Simulation summary

DFT (r2SCAN) predicts that La2MgCu4Ga3 in P-4m2 has a ħω_p (intraband, unscreened) of 3.96 eV, a lowest unscreened intraband plasma energy over electric-field directions of 3.26 eV, a lowest-energy plasmon of 12.82 eV, a plasmonic quality factor −ε1/ε2 at 633 nm of 0.45, a total solar absorptance of an opaque surface of 37 % and a visible light transmission (VLT) through a 10 nm film of 34 %.
DFT (r2SCAN) gives Ga2Zn5Ag4 in C2/m a ρλ along the worst axis of 12.5 ×10⁻¹⁶ Ω m².
DFT (r2SCAN) predicts that AlInF4 in I4/mcm has a heat of formation of -3.17 eV atom⁻¹.
DFT (r2SCAN) gives VBaN3 in Cmcm a total solar absorptance of an opaque surface of 63 %, a visible light transmission (VLT) through a 10 nm film of 38 %, a width of the photon-energy range with hyperbolic dispersion of 0.00 eV and an absorptive part ε2 of the interband dielectric function averaged from 800 to 2500 nm of 7.0.
DFT (r2SCAN) predicts that KLiSeO3·2H2O in P1 has an electron effective mass m* of 1.40 m_0.
r2SCAN+rVV10 predicts that DyI3 in C2/m has a heat of formation of -1.61 eV atom⁻¹. When DyI3 (R-3) is measured, the formation enthalpy is -602 kJ/mol (298 K).
r2SCAN+rVV10 predicts that ZnTl3Rb3Cl8 in R-3m has a main component Vzz of the EFG tensor at Zn of -0.123 ×10²¹ V/m², an EFG asymmetry parameter η at the Zn site of 0.00, a Zn quadrupolar coupling magnitude of 0.362 MHz and a highest ν_NQR(Zn) of 0.109 MHz.
DFT (r2SCAN) gives Cu2Pt2Ni3 in C2/m a nearest-neighbour Cu–Cu distance of 2.48 Å, a nearest-neighbour Ni–Ni distance of 2.51 Å, a nearest-neighbour bond length d(Ni–Cu) of 2.55 Å and a nearest-neighbour bond length d(Ni–Pt) of 2.55 Å.